Calculated properties

formula; system; functional; remark; result
a-InGaZnO4 at a low density of 5.24 g/cm³; "Ga atom (bonded to 4 O; 3.70 Å from the defect) at an O vacancy holding one H (charge -1; as H on metal; the missing O was bonded to 1 In and 2 Zn; nearest metals Zn at 1.9 Å, In at 2.4 Å, Zn at 2.8 Å, Ga at 3.2 Å and Ga at 3.4 Å)"; HSE06 on r²SCAN geometries; "such values missed their lab check; a learned potential made the glass; metals trap two of the electrons, and in HSE06 such forms are almost never as stable as charge +1"; nuclear quadrupole coupling constant C_Q of ⁷¹Ga 13.8 MHz
h-BN-like ZnO with 16.7% Cd substitution on the cation sublattice, layers constrained to be planar; fully relaxed, single Zn40Cd8O48 SQS; LDA; not checked against measurements; "a lattice parameter 3.434 Å; unit-cell dimension along the c axis 4.494 Å"